With r2SCAN, we obtain for Si substituting for Te in BeTe (F-43m) (1 in 27) a computed largest energy gap near the Fermi level of 1.734 eV and a computed E_LUMO − E_HOMO of 0.000 eV. Experiment gives undoped BeTe (zinc blende, F-43m) a band gap of 2.8 eV (300 K, indirect, optical reflection). With HSE06, we obtain for In7Te10 (R32) a computed largest energy gap near the Fermi level of 1.729 eV and a computed E_LUMO − E_HOMO of 1.729 eV. With HSE06, we obtain for a Bi substitutional on vanadium (Bi_V) in SrVO3 (P21/m) (substitution level 1/6) (remark: doubtful) a computed largest energy gap near the Fermi level of 1.950 eV. With LDA, we obtain for TlMo2O2Cl7 (Pmmn) (remark: doubtful) a computed largest energy gap near the Fermi level of 1.177 eV. Calculations on a Br substitutional on Cl (Br_Cl) in Ba2AuO2Cl (R-3m) (substitution level 1/7) with DD-RSH-CAM yield a computed largest energy gap near the Fermi level of 5.136 eV and a computed E_LUMO − E_HOMO of 5.136 eV. Calculations on Mo substituting for As in BaPtAs2O8 (P-3) (1 in 6) with HSE06 yield a computed largest energy gap near the Fermi level of 2.974 eV, a computed E_LUMO − E_HOMO of 0.522 eV, a net spin magnetisation per cell of 1 μB and a maximum local spin moment of 0.400 μB. Calculations on Pb7S4Se3 (C2/m) with HSE06 yield a computed largest energy gap near the Fermi level of 0.775 eV and a computed E_LUMO − E_HOMO of 0.775 eV. Calculations on Mo3S5Se (P3m1) with HSE06 yield a computed largest energy gap near the Fermi level of 1.079 eV and a computed E_LUMO − E_HOMO of 1.079 eV. With TM, we obtain for a Si substitutional on As (Si_As) in Ga4P2AsSb (P2221) (substitution level 1/4) a computed largest energy gap near the Fermi level of 0.582 eV and a computed E_LUMO − E_HOMO of 0.000 eV. With HLE17, we obtain for an Al substitutional on Si (Al_Si) in CdSnSiO5 (C2/c) (substitution level 1/4) a computed largest energy gap near the Fermi level of 2.940 eV and a computed E_LUMO − E_HOMO of 0.051 eV. Calculations on a neutral Cs vacancy (V_Cs) in Cs2ZnSi (Cmcm) (cell size N_atoms = 32) with HSE06 yield a computed largest energy gap near the Fermi level of 0.778 eV and a maximum local spin moment of 0.061 μB. With PBE0-1/3, we obtain for a Sn substitutional on Al (Sn_Al) (site 1 of 3) in In5Al3As8 (R3m) (substitution level 1/9) a computed largest energy gap near the Fermi level of 0.663 eV and a computed E_LUMO − E_HOMO of 0.000 eV. Calculations on CaMgSc4O8 (R3m) with r²SCANh yield a computed largest energy gap near the Fermi level of 5.327 eV and a computed E_LUMO − E_HOMO of 5.327 eV. With r2SCAN, we obtain for Pb substituting for Zn in Zn2SiO4 (I-42d) (1 in 8) a computed largest energy gap near the Fermi level of 2.810 eV and a computed E_LUMO − E_HOMO of 2.810 eV. Experimentally, undoped Zn2SiO4 (willemite, R-3) has a band gap of 5.4 eV. Calculations on an I substitutional on S (I_S) (site 2 of 7) in Pb4Sn3S7 (Cm) (substitution level 1/21) with r2SCAN yield a computed largest energy gap near the Fermi level of 0.261 eV and a computed E_LUMO − E_HOMO of 0.000 eV. With MVS, we obtain for a neutral Ge vacancy in SnGe2Si5 (I-42m) (32-atom cell) a computed largest energy gap near the Fermi level of 0.201 eV and a computed E_LUMO − E_HOMO of 0.000 eV.